We ran DFT-PBEsol on trigonal BaSi2 [P-3m1] and found that its calculated electronic band gap is 0.00 eV. When BaSi2 (Pnma) is measured, the band gap is 1.3 eV.